First-principles data

| Compound | Symmetry | Method | Density [g/cm³] | Energy above competing phases [meV/atom] | Cohesive energy [eV/atom] | States at Fermi level [per eV per atom] |
|---|---|---|---|---|---|---|
| AlMn3Y2 | R-3m | r²SCAN | 5.03 | 5 | 3.82 | 0.77 |